Calculated properties

Crystal	Space group	Case	Functional	Remark	Surface energy [J/m2]
V<sub>5</sub>Mn<sub>6</sub>Si(010) surface	Cmmm, no. 65	12.0-Å-thick slab	r²SCAN	doubtful	2.36
Pd<sub>2</sub>AgSn<sub>4</sub>(10-11) surface	R-3m, no. 166	3.7-Å-thick slab	GGA-PBEsol	-	0.76